DFT results

## Ag2CuF4 in Cmce
PBEsol+SOC results
total magnetic moment per atom: 0.1 μ_B/atom

## gamma-Ni, uniaxial [111] strain of +1.5%
r²SCAN results
total magnetic moment per atom: 0.7 μ_B/atom
experimental value: unstrained Ni (Fm-3m): saturation moment per atom 0.6 μB (bulk value)

## Hf₂MnPt₉ in P4/mmm, FM ordering
GGA-PBEsol results
total magnetic moment per atom: 0.4 μ_B/atom

## Mn4NbPtC2 in Immm
GGA-PBEsol results
total magnetic moment per atom: 0.2 μ_B/atom

## Ag2MnGeS4 in I-4, spins up-up-down
GGA-PBEsol results
total magnetic moment per atom: 0.2 μ_B/atom

## VIr in Pm-3m
GGA-PBEsol results
total magnetic moment per atom: 0.8 μ_B/atom

## ZrTaCoSi2 in I-4m2
HSE results
total magnetic moment per atom: 0.4 μ_B/atom

## CuV2O6 in P-1, -0.8% biaxial strain in the (001) plane
rMS-RPBEl results
total magnetic moment per atom: 0.1 μ_B/atom

## CoPt₂Pd₃ in R32
r²SCAN results
total magnetic moment per atom: 0.7 μ_B/atom

## AlCrRh₄Ga₂ in P4/mmm
HISS results
total magnetic moment per atom: 0.0 μ_B/atom

## Fe₃CuO in Pm3̄m
r²SCAN results
total magnetic moment per atom: 1.5 μ_B/atom

## Fe₅Hg in Cmmm
GGA-PBEsol results
total magnetic moment per atom: 2.1 μ_B/atom

## VPtSe₂Te₂ in P3̄m1
LDA (VWN) results
total magnetic moment per atom: 0.2 μ_B/atom

## Fe₃PtNi₄ in C2/m, -4.5% isotropic strain within the (010) plane
LDA results
total magnetic moment per atom: 1.3 μ_B/atom

## FeCo₃Ni₁₂ in P4/mmm
r²SCAN results
total magnetic moment per atom: 1.1 μ_B/atom

## Co₄PdPt in Cm
HSE results
total magnetic moment per atom: 1.4 μ_B/atom

## BaMn₂Ge₂ in I4/mmm, +2% equibiaxial strain in (001), other strain components zero
r²SCAN results
total magnetic moment per atom: 1.3 μ_B/atom

## Mg₄CoSTe₄ in I4̄
AM05 results
total magnetic moment per atom: 0.3 μ_B/atom

## Sc₃NbCo₄ in P4/mmm
BEEF-vdW results
total magnetic moment per atom: 0.3 μ_B/atom

## IrCo3CuAl3 in P4mm
r²SCAN results
total magnetic moment per atom: 0.5 μ_B/atom

## Zr2FeNi9 in P4/mmm
GGA-PBEsol results
total magnetic moment per atom: 0.4 μ_B/atom

## FeBiO4 in I41md
TPSS results
total magnetic moment per atom: 0.5 μ_B/atom

## VCrMnGe in F-43m, -2.4% uniaxial strain along [110]
r2SCAN-L results
remark: doubtful
total magnetic moment per atom: 0.5 μ_B/atom

## InFeB₂O₆ in R3̄, ↑↑↓ spin order
HSE results
total magnetic moment per atom: 0.2 μ_B/atom

## CsMnO2 in Fd-3m
LDA (VWN) results
total magnetic moment per atom: 1.0 μ_B/atom

## Gd4BiSbC4 in P4/mmm
r²SCAN results
total magnetic moment per atom: 2.8 μ_B/atom

## TiCr₂MnO₈ in Cm
N12 results
total magnetic moment per atom: 0.6 μ_B/atom

## CrAl₄ in I4/m
PBEsol+SOC results
total magnetic moment per atom: 0.1 μ_B/atom

## HfFe4Pt in F-43m, spins tetrahedral
GGA-PBEsol results
total magnetic moment per atom: 0.0 μ_B/atom

## RbMnSb in P4/nmm
vdW-DF-C09 results
total magnetic moment per atom: 0.0 μ_B/atom

## CrNiCo₄Al₂ in R3̄m
r²SCAN results
total magnetic moment per atom: 0.8 μ_B/atom

## HgMn₃Se₃Te in P3m1
PBEsol+SOC results
remark: not the ground state
total magnetic moment per atom: 1.9 μ_B/atom